Simulation summary

Cu2CdS4 in I41/a, #88 was studied in vdW-DF-cx, where its theoretical bandgap equals 0.00 eV. Ti6C3N2 in C2/m (-1% biaxial strain in the (010) plane) was studied in GFN1-xTB (tight binding), where its V/N equals 10.3 Å3/atom. Within GLLB-SC, AlSiO3 in P-31m, #162 (+1.5% isotropic strain within the (0001) plane) is found to have a CBM effective mass of 2.34 m_0. C9H5N in P-1, #2 ((001) in-plane biaxial strain of +1.5%, no out-of-plane cell relaxation) was studied in LC-ωPBE, where its theoretical direct band gap equals 9.200 eV. MnAuCu in I4mm, #107 was studied in rSCAN, where its theoretical bandgap equals 0.00 eV. Within SG4, YPd5Al2 in I4/mmm, #139 is found to have a V/N of 15.4 Å3/atom. ZrIrSi in Pnma, #62 (with the lattice vectors of NbIrSi) was studied in r²SCAN, where its Debye temperature from elastic wave velocities equals 482.8 K. Within r2SCAN+D3(BJ), C5H8Cl8V2O5 in P21/c (on the lattice of C5H8Cl8Nb2O5) is found to have a compression modulus of 3 GPa. GaAlPAs in Pmm2 was studied in GW (G0W0@HSE06), where its theoretical direct band gap equals 2.422 eV. AuHSe in P-1 was studied in r2SCAN+D3(BJ) (remark: without LO-TO splitting), where its ω_max(Γ) equals 4276 cm^-1. Within PBEsol, U2Zr in P6/mmm, #191 is found to have a V/N of 19.7 Å3/atom. Within r2SCAN+rVV10, MgTl2P2 in P63/mmc, #194 is found to have an E_f of -0.10 eV/atom. Within AM05, ordered Mg0.5Zn0.5Se0.5Te0.5 in R3m, #160 is found to have an E_f of -0.63 eV/atom. Within PBEsol, Ba3Mn2FeO9 in P3m1 is found to have an electronic density of states near the Fermi level (within about 0.4 eV) of 0.437 states/eV per atom, a DOS spin polarization near E_F of 31.37 % and a maximum local spin moment of 3.127 Bohr magnetons. BaLaPd2P2 in P-3m1, #164 (-1.2% isotropic strain within the (0001) plane) was studied in r²SCAN, where its electronic density of states near the Fermi level (within about 0.2 eV) equals 0.238 states/eV per atom, its strain energy E_s equals 4.588 meV atom⁻¹ and its average in-plane stress (tensile positive) equals -2.683 GPa. Co2Ga2Ge in P-3m1 (+2% biaxial strain in the (0001) plane) was studied in r²SCAN, where its lattice parameter a equals 4.031 Å, its unit cell dimension c equals 4.856 Å, its density ρ equals 8.019 g cm⁻³, its average distance from each atom to its closest neighbor equals 2.418 Å, its minimum first-shell distance around Ge equals 2.418 Å and its maximum distance from Ge to its first-shell neighbors equals 2.418 Å. IrAu7 in Fm-3m, #225 was studied in r²SCAN, where its E_f equals 0.17 eV/atom. matlockite-type PbFBr was studied in rVV10, where its E_f equals -1.91 eV/atom. Within PET-OMat-S (machine-learned potential), CoGe2 in P42/mnm, #136 is found to have a compression modulus of 111 GPa. Within PET-OMat-S+D3(BJ) (machine-learned potential), La2SnI2 in R-3m is found to have a min. optical phonon freq. at Γ (imag. as negative) of 53.39 cm^-1. Within SevenNet-l3i5 (machine-learned potential), Ba3Tb2O5Cl2 in I4/mmm, #139 (+1.2% isotropic strain within the (110) plane) is found to have a strain energy E_s of 2.268 meV atom⁻¹ and an average in-plane stress (tensile positive) of 1.390 GPa. KBiHf2O6 in R3, #146 was studied in PBEsol (remark: doubtful: two programs disagree under PBEsol), where its E_f equals -2.70 eV/atom. Within r²SCAN, NbMoTi2O8 in C222, #21 (-3% isotropic strain within the (001) plane) is found to have a DOS spin polarization near E_F of 74.82 %, a maximum local spin moment of 2.149 Bohr magnetons, a strain energy E_s of 12.26 meV atom⁻¹ and an average in-plane stress (tensile positive) of -5.157 GPa. Within LDA, Ru2NiAgAl6 in Amm2, #38 (remark: doubtful: it includes the strain energy of another functional's geometry) is found to have an E_f of -0.48 eV/atom.